BEEF-vdW run on Nb2IrRh [P4/mmm], Ta_Nb center, 1 of 16 replaced finished: substitution energy E_sub = -0.12 eV
DFT (r2SCAN) run on CaZn2P2 [P-3m1], Ge_P center, 1 of 12 replaced finished: substitution energy E_sub = 1.85 eV
DFT (PBEsol) run on MgCd3Hg2Te6 [C2], In_Hg center (site 2 of 2), 1 of 6 replaced (remark: doubtful) finished: substitution energy E_sub = 0.24 eV
DFT (PBEsol) run on L12 Pd3Sn, Y_Sn center, 1 of 8 replaced finished: substitution energy E_sub = -1.18 eV